Calculated properties

Compound; Symmetry; System; Functional; Remark; Result
Ti2Co intermetallic; I4/mmm; uniaxial [110] strain of +2.4%; HSE03; -; "D(E) averaged from about 0.2 eV below to about 0.2 eV above EF 0.611 states/eV per atom; spin polarisation of the electronic states near the Fermi level 15.28 %; max. atomic spin moment ms 1.683 μ_B; E_strained − E_unstrained 5.229 meV atom⁻¹; applied uniaxial stress (σ > 0 for tension) 4.543 GPa"
hafnium tantalum germanide (HfTa2Ge2); P4/mbm; -; r²SCAN; -; D(E) averaged from about 0.2 eV below to about 0.2 eV above EF 0.226 states/eV per atom
ordered Ba0.5Sr0.5RuO3; Imm2; uniaxial [001] strain of -0.75%; GGA-PBEsol; -; "D(E) averaged from about 0.2 eV below to about 0.2 eV above EF 0.513 states/eV per atom; spin polarisation of the electronic states near the Fermi level -6.63 %; max. atomic spin moment ms 1.133 μ_B; E_strained − E_unstrained 0.503 meV atom⁻¹; applied uniaxial stress (σ > 0 for tension) -1.639 GPa"
RhPt2Cu4Ni intermetallic; I4/mmm; (001) in-plane biaxial strain of -1.5%, no out-of-plane cell relaxation; WC; -; D(E) averaged from about 0.2 eV below to about 0.2 eV above EF 1.362 states/eV per atom
AgCSe3; R-3c; -; HSE; -; D(E) averaged from about 0.2 eV below to about 0.2 eV above EF 0.310 states/eV per atom
TiNi6Si; P4/mmm; -; MS0; -; D(E) averaged from about 0.2 eV below to about 0.2 eV above EF 0.480 states/eV per atom
Nb2Cr3Fe intermetallic; R-3m; -; r²SCAN; -; "D(E) averaged from about 0.2 eV below to about 0.2 eV above EF 0.727 states/eV per atom; spin polarisation of the electronic states near the Fermi level 25.05 %; max. atomic spin moment ms 2.441 μ_B"
cobalt distannide; I4/mcm; (100) plane strained biaxially by +0.8%; r²SCAN; -; "D(E) averaged from about 0.2 eV below to about 0.2 eV above EF 0.468 states/eV per atom; E_strained − E_unstrained 1.793 meV atom⁻¹; ⟨σ∥⟩ (tension positive) 1.925 GPa"
γ-TiCu; P4/nmm; +2.25% shear strain between [001] and [100]; MS1; -; "D(E) averaged from about 0.2 eV below to about 0.2 eV above EF 0.582 states/eV per atom; Fermi velocity averaged over the Fermi surface 3.771 10⁵ m/s"
NbCo2B4; Immm; on the lattice of CrCo2B4; HISS; -; D(E) averaged from about 0.2 eV below to about 0.2 eV above EF 0.161 states/eV per atom
InGeBi; Cm; lattice parameters set to InGeSb values; HSE; -; D(E) averaged from about 0.2 eV below to about 0.2 eV above EF 0.338 states/eV per atom
HfPdRuGa; F-43m; -; PBEsol+SOC; -; D(E) averaged from about 0.2 eV below to about 0.2 eV above EF 0.657 states/eV per atom
titanium telluride (Ti2Te3); R-3; (10-10) plane strained biaxially by +1.5%; r²SCAN; -; "D(E) averaged from about 0.2 eV below to about 0.2 eV above EF 0.719 states/eV per atom; E_strained − E_unstrained 3.870 meV atom⁻¹; ⟨σ∥⟩ (tension positive) 1.573 GPa"
TaCu intermetallic; Pm-3m; -; GGA-PBEsol; -; D(E) averaged from about 0.2 eV below to about 0.2 eV above EF 0.484 states/eV per atom
Cr2Mn3Al intermetallic; P4/mmm; P = 5 GPa; r²SCAN; -; D(E) averaged from about 0.2 eV below to about 0.2 eV above EF 0.505 states/eV per atom
MgSc4Al5 intermetallic; P4/mmm; (001) plane strained biaxially by +3%; HSE; -; "D(E) averaged from about 0.2 eV below to about 0.2 eV above EF 0.467 states/eV per atom; E_strained − E_unstrained 5.659 meV atom⁻¹; ⟨σ∥⟩ (tension positive) 0.044 GPa"
nickel antimonide (Ni3Sb2); Ibam; -; LDA; -; D(E) averaged from about 0.2 eV below to about 0.2 eV above EF 0.480 states/eV per atom
TaCu2Al5 intermetallic; I4/mmm; -; LDA (VWN); -; D(E) averaged from about 0.2 eV below to about 0.2 eV above EF 0.389 states/eV per atom
copper bismuth telluride (Cu3BiTe4); I-42m; -; GGA-PBEsol; -; D(E) averaged from about 0.2 eV below to about 0.2 eV above EF 0.557 states/eV per atom
Zr6SnBi2 intermetallic; P-62m; -; HSE; -; "D(E) averaged from about 0.2 eV below to about 0.2 eV above EF 0.258 states/eV per atom; G_VRH 49.49 GPa; isotropic Young's modulus in the Voigt–Reuss–Hill (VRH) scheme 129.4 GPa; elastic stiffness c11 182.7 GPa; elastic stiffness c12 95.14 GPa; elastic stiffness c13 75.17 GPa"
Zr6GeSb; Pm-3; -; r²SCAN; -; D(E) averaged from about 0.2 eV below to about 0.2 eV above EF 1.192 states/eV per atom
GaAlNAs; Pmm2; -; GGA-PBEsol; -; "D(E) averaged from about 0.2 eV below to about 0.2 eV above EF 0.169 states/eV per atom; Fermi velocity averaged over the Fermi surface 4.762 10⁵ m/s"
FeZr2Ga2 intermetallic; P4/mbm; lattice parameters set to FeTi2Ga2 values; optB88-vdW; -; "D(E) averaged from about 0.2 eV below to about 0.2 eV above EF 0.472 states/eV per atom; spin polarisation of the electronic states near the Fermi level -9.45 %; max. atomic spin moment ms 0.931 μ_B"
Ir3CuAl6 intermetallic; P3m1; (0001) plane strained biaxially by +1%; r²SCAN; -; "D(E) averaged from about 0.2 eV below to about 0.2 eV above EF 0.397 states/eV per atom; E_strained − E_unstrained 2.918 meV atom⁻¹; ⟨σ∥⟩ (tension positive) 2.958 GPa"
TiMnSb; P4/nmm; -; WC; -; D(E) averaged from about 0.2 eV below to about 0.2 eV above EF 0.538 states/eV per atom
Cd2Gd intermetallic; Fd-3m; -; rSCAN; -; "D(E) averaged from about 0.2 eV below to about 0.2 eV above EF 0.911 states/eV per atom; spin polarisation of the electronic states near the Fermi level 41.62 %; max. atomic spin moment ms 7.003 μ_B"
PbSi3; Pmmn; on the lattice of SnSi3; SCAN+rVV10; -; D(E) averaged from about 0.2 eV below to about 0.2 eV above EF 0.018 states/eV per atom
lanthanum chromium silicide (LaCrSi); P4/nmm; -; LDA; doubtful: the run may have ended in a false, metastable or unconverged electronic or spin state; "D(E) averaged from about 0.2 eV below to about 0.2 eV above EF 1.586 states/eV per atom; max. atomic spin moment ms 0.000 μ_B"
Ba2Cu6In intermetallic; P-3m1; -; HISS; -; D(E) averaged from about 0.2 eV below to about 0.2 eV above EF 0.373 states/eV per atom
CaCoNiSi2; P42/mmc; -; HSE12; -; D(E) averaged from about 0.2 eV below to about 0.2 eV above EF 0.384 states/eV per atom
RuNi2Ga intermetallic; P4/mmm; -; PBEsol+SOC; -; "D(E) averaged from about 0.2 eV below to about 0.2 eV above EF 1.255 states/eV per atom; max. atomic spin moment ms 0.122 μ_B; maximum absolute local orbital moment 0.012 μ_B"
La3Au2 intermetallic; I4/mmm; -; WC; -; D(E) averaged from about 0.2 eV below to about 0.2 eV above EF 1.054 states/eV per atom